Crystal & System & Method & Remark & Result \\
\hline
a-InGaZnO4 cooled at a rate of 270 × 10¹² K/s & In atom (neighbours O at 2.03, 2.11, 2.14, 2.20 and 2.22 Å; nearest metal In at 3.19 Å; 4.32 Å from the defect) at an O vacancy holding one H (charge 0; as H on metal; the missing O was bonded to 1 In, 1 Ga and 1 Zn; nearest metals Zn at 1.7 Å, In at 2.1 Å, Ga at 2.5 Å, Zn at 3.2 Å and Zn at 3.5 Å) & LAK on r2SCAN geometries & not checked against measurements; a learned potential made the glass; the isotropic part lacks core polarization; this form is never the stable one in HSE06 & ¹¹⁵In isotropic hyperfine coupling constant 53.0 MHz; smallest-magnitude eigenvalue of the In-115 hyperfine matrix 51.1 MHz; intermediate-magnitude principal value of the ¹¹⁵In hyperfine tensor 51.4 MHz; strongest principal hyperfine coupling to the indium-115 nucleus 56.5 MHz \\
methylated amorphous SiO2 (a model of SiOCH), with 2.8 Si-CH3 and 1.4 OH per nm², carrying the product of O-H* + Ru(EtCp)2 → O-Ru(EtCp)* + EtCpH & reaction Ru(EtCp)* + H2 → RuH* + EtCpH, 1.45 nm² cell, gas at 10 Pa & transition-state theory on HSE06-D3(BJ)//r2SCAN+rVV10 & not checked against measurements; one patch of a glass that a learned potential made; the precursor's own reaction is doubtful; the slab may have a lower form & Ea,des of the gaseous product at 250 °C (Arrhenius) 1.71 eV; log10 of the desorption rate constant of the gaseous product in s⁻¹ at 250 °C 2.6 \\